Calculated properties

At the GW (G0W0 from PBEsol) level, fluorite-type PbO<sub>2</sub> (at a pressure of 4.5 GPa) shows a DOS near E<sub>F</sub> (about ±0.2 eV) of 0.253 states/eV per atom and an average electron speed at the Fermi level of 2.266 10⁵ m/s.